Simulation summary

compound; space group; case; theory; remark; result
Li2Y; Fd-3m, no. 227; -; GGA-PBEsol; -; density of states within about 0.2 eV of the Fermi level 0.904 states/eV per atom
CaMnIrP2; I-4m2, no. 119; -; LAK; -; density of states within about 0.2 eV of the Fermi level 0.406 states/eV per atom
W3Mo2; Fmmm, no. 69; -; revPBE; -; density of states within about 0.2 eV of the Fermi level 0.498 states/eV per atom
SiTi; I-4m2; on the lattice of SiGa; DFT-LDA; -; "density of states within about 0.2 eV of the Fermi level 0.419 states/eV per atom; mean Fermi velocity 3.825 10⁵ m/s"
InAlO3; R3m, no. 160; -; GGA-PBE; doubtful; density of states within about 0.2 eV of the Fermi level 0.133 states/eV per atom
B1 ZnSe; -; -; r²SCAN; -; "density of states within about 0.2 eV of the Fermi level 0.261 states/eV per atom; mean Fermi velocity 4.357 10⁵ m/s"
TaNbC2; R-3m, no. 166; -; WC; -; "density of states within about 0.2 eV of the Fermi level 0.349 states/eV per atom; mean Fermi velocity 7.343 10⁵ m/s"
In2GaS3; Immm; -; r²SCAN; -; density of states within about 0.2 eV of the Fermi level 0.273 states/eV per atom